Computed values

Q: What does PBE give for the (001) tetragonal WSi2 surface (#139) (film 11.8 angstroms in thickness)?
A: The ⟨d_NN⟩ is 2.574 angstrom, the film thickness (nucleus to nucleus) is 10.35 angstrom and the shortest interatomic contact is 2.547 angstrom.

Task: estimate the MACE-MPA-0 (machine-learned potential) result for a Sc(i)^0 center in ScAlCO (#186) (vs. pure elements, 32 atoms/cell).
Answer: formation enthalpy 3.5 eV

Task: estimate the LDA result for GaAl3Sb2As2 (#6).
Answer: harmonic mean of the directional hole effective masses 0.172 mₑ, G_H 36.26 GPa, Hill-averaged Young's modulus 91.52 GPa, maximum zone-centre phonon frequency ω_max of the modelled cell 355.2 cm⁻¹, Poisson's ratio (Hill) 0.262 and Vickers hardness predicted by an empirical model 5.475 GPa

Q: What does PBE give for LiGe (#88)?
A: The length of lattice vector a is 9.887 angstrom, the c-axis length is 5.763 angstrom, the ρ_calc is 3.752 g/cm³, the ⟨d_NN⟩ is 2.634 angstrom and the shortest interatomic contact is 2.576 angstrom.
In the lab, LiGe (I41/a) shows a = 9.75, c = 5.78 Å and a density of 3.75 g/cm³.

Q: What does r²SCAN give for a N(O) center (site 1 of 2) in Li2ZrWO6 (#146) (16.7% N doping)?
A: The calculated largest gap near E_F is 1.555 eV and the calculated HOMO-LUMO gap is 0.461 eV.

Q: What does PBE give for the (110) 3C-SiC surface (#216) (7.7 Å thick hydrogen-passivated film)?
A: The calculated band-gap energy is 2.1 eV.
Experimentally, bulk SiC (3C, F-43m) has a band gap of 2.4 eV (300 K).

Task: estimate the PBEsol result for Mg2Zn2STe3 (#8).
Answer: effective mass of electrons 0.16 mₑ

Task: estimate the SevenNet-l3i5 (machine-learned potential) result for Cl substituting for O in Si2N2O (Cmc21) (1 in 6).
Answer: energy of substitution 4.2 eV

Q: What does PBEsol give for a Ge(Ga) center in GaAlNP (#156) (1 out of 9)?
A: The energy of substitution is 1.3 eV.

Task: estimate the r²SCAN result for a Ge(In) center (next to 4 P) in In2Al3P4As (#160) (1 out of 8) (remark: doubtful: the moment doesn't fit the electron count, so bands are partly filled on this k-mesh).
Answer: total spin magnetic moment of the cell 0.700 μ_B and max. atomic spin moment m_s 0.104 μ_B

Task: estimate the PET-OMat-S (machine-learned potential) result for Sc4FeCo3Rh4 (#10).
Answer: E_form -0.5 eV atom⁻¹

Q: What does LDA give for the (100) In3N2As surface (#44) (film 7.5 angstroms in thickness)?
A: The calculated band-gap energy is 0.6 eV.